Crystal  Space group  Method  Remark  Energy of mixing from In2O3 and Sc2O3 in the C2/m structure [meV/atom]
monoclinic Sc4In2O9  Cm, #8  DFT-PBE  doubtful: it includes the strain energy of another functional's geometry  26.89